DFT results

crystal & case & theory & remark & quadrupole coupling C_Q of ¹⁷O [MHz] \\
\hline
a-InGaO (In:Ga = 1:5) & O atom (bonded to 2 In and 1 Ga at 1.84 to 2.18 Å), defect-free, quenched sample 4 & r2SCAN with semicore states & such values missed their lab check; a learned potential made the glass & 5.72 \\